Formula, Symmetry, System, Functional, Result, experiment
ordered GaP₀.₅As₀.₂₅Sb₀.₂₅, P-42m, -, DFT-HSE06, calculated band gap 0.8 eV, -
Co₄B₃, C2/c, at a pressure of 7.5 GPa, DFT-PBEsol, average volume per atom 8 A^3/atom, -
ordered InP₀.₂As₀.₈, Cm, -, GFN1-xTB (tight binding), average volume per atom 28 A^3/atom, -
ordered MgSn₀.₅Ge₀.₅O₃, R3, -, DFT-PBEsol, second-order elastic constant C33 251.3 GPa; second-order elastic constant C44 77.19 GPa; ν (Hill average) 0.270; longitudinal acoustic velocity (polycrystalline average) 7.255 km/s; polycrystalline shear wave velocity 4.072 km/s; θD from elastic constants 615.6 K, -
calcite-type vanadium borate, -, -, PET-OMat-S (machine-learned potential), shear modulus (VRH average) 79.02 GPa; VRH Young's modulus 207.8 GPa; second-order elastic constant C11 353.4 GPa; second-order elastic constant C12 153.2 GPa; second-order elastic constant C13 124.7 GPa; second-order elastic constant C33 224.2 GPa, -
La₂ScAlO₆, P4/mmm, -, DFT-PBE, electron effective mass 0.59 mₑ, -
S, P3121, -, DFT-PBEsol, shear modulus (VRH average) 6.80 GPa; VRH Young's modulus 17.08 GPa; second-order elastic constant C11 6.93 GPa; second-order elastic constant C12 2.57 GPa; second-order elastic constant C13 7.03 GPa, "S (Fddd): Young's modulus = 19.4 GPa; S (orthorhombic, Fddd): shear modulus = 5.3 GPa (single crystal, 298 K, isotropic aggregate value)"
ordered Cd₀.₈Zn₀.₂S₀.₆Se₀.₄, R3m, "+2.4% biaxial strain in (0001), no Poisson relaxation", MACE-MPA-0 (machine-learned potential), E_strained − E_unstrained 9.524 meV/atom; average in-plane stress (tensile positive) 2.273 GPa, -